Calculated properties

[optB88-vdW//rev-vdW-DF2] the reaction chd* → cyclo[CH2CHCHCHCHCH]* + H* on Ir(111) precovered with 6.8 Cl per nm², 1.03 nm² cell, chd: 1,3-cyclohexadiene (remark: the same calculation in rev-vdW-DF2 missed its lab check on clean surfaces' barriers; the barrier may be too high, as the path starts above the reactants' lowest state; the layer rearranges into a higher form than its reference, and a lower one may exist): activation barrier from the adsorbed reactant = 0.73 eV, energy of the transition state less that on the clean surface, both relative to the gas = 1.32 eV
[r2SCAN+rVV10//rev-vdW-DF2] elementary step CH3CH* + * → CH3* + CH* on Al-terminated NiAl(100) (remark: the same calculation in rev-vdW-DF2 missed its lab check): activation barrier from the adsorbed reactant = 2.02 eV
[RPBE//rev-vdW-DF2] reaction Pt(CH3)3(Cp)* → Pt(CH3)2(Cp)* + CH3* on Si-terminated PtSi(011) (axes b < a < c) precovered with 5.7 Cl per nm², in-plane cell area 1.58 nm² (remark: the surface itself rearranges; the reactant is unbound in this method, so this means little): activation barrier from the adsorbed reactant = 1.66 eV
[RPBE//rev-vdW-DF2] Co/Si-terminated CoSi2(110): SiH2OC(CH3)(CHC(CH3)(O))* -> acac* + SiH2*, acac: acetylacetonate: activation barrier from the adsorbed reactant = 0.89 eV
[RPBE//rev-vdW-DF2] BF2(ads) → BF(ads) + F(ads) on the Rh(100) surface: activation barrier from the adsorbed reactant = 0.86 eV
[RPBE//rev-vdW-DF2] reaction Ru(cyclo[CH2CHCHCHCHCH])(PhEt)* → Ru(PhEt)* + cyclo[CH2CHCHCHCHCH]* on Ru(10-15), PhEt: ethylbenzene (remark: an adsorbate's ring lies on the surface, and has nearly left its metal): activation barrier from the adsorbed reactant = 0.13 eV
[RPBE//rev-vdW-DF2] dissociation of adsorbed CH3OH into adsorbed CH2OH and H on Br-precovered Mo(321) (6.3 Br atoms per nm²), in-plane cell area 1.11 nm² (remark: the layer rearranges into a higher form than its reference, and a lower one may exist): activation barrier from the adsorbed reactant = 1.13 eV, reverse activation barrier from the separately adsorbed products = 0.81 eV, energy of the transition state less that on the clean surface, both relative to the gas = 0.81 eV
[r2SCAN+rVV10//rev-vdW-DF2] TiF3* → TiF2* + F* on the Si/Ti-terminated C54-TiSi2(131) surface (lattice parameters a < b < c) (remark: the same calculation in rev-vdW-DF2 missed its lab check): activation barrier from the adsorbed reactant = 1.16 eV
[r2SCAN+rVV10//rev-vdW-DF2] surface reaction CH4* → CH3* + H* over Si-terminated NbSi2(10-12) with a preadsorbed CH3 density of 7.8 per nm², in-plane cell area 1.53 nm² (remark: the same calculation in rev-vdW-DF2 missed its lab check on clean surfaces' barriers; the surface itself rearranges; may include a further rebuilding of the surface): activation barrier from the adsorbed reactant = 1.31 eV, energy of the transition state relative to the gas-phase reactant = 1.16 eV, energy of the transition state less that on the clean surface, both relative to the gas = 0.31 eV
[optB88-vdW//rev-vdW-DF2] the reaction Si2H6* → 2 SiH3* on Ni/Si-terminated NiSi(111) precovered with 0.6 iPr-dad per nm², 1.54 nm² cell, iPr-dad: 1,4-diisopropyl-1,4-diazabutadiene (remark: the same calculation in rev-vdW-DF2 missed its lab check on clean surfaces' barriers; an adsorbed state may be short-lived): activation barrier from the adsorbed reactant = 0.52 eV
[rev-vdW-DF2] the reaction CHCC* → CH* + C2* on Al/Cu-terminated η2-CuAl(001) (axes b < c < a) (remark: this method missed its lab check; the surface itself rearranges; a much lower path may exist): activation barrier from the adsorbed reactant = 1.93 eV
[r2SCAN+rVV10//rev-vdW-DF2] decomposition of chemisorbed or physisorbed SiCl2N(CH3)2 to surface-bound SiClN(CH3)2 and Cl on Si/Ti-terminated Ti5Si3(0001) (remark: the same calculation in rev-vdW-DF2 missed its lab check; run without spin, with rev-vdW-DF2's change with spin added; the program warned about an electronic state; the barrier may be too low, as DFT didn't follow the whole path): activation barrier from the adsorbed reactant = 0.97 eV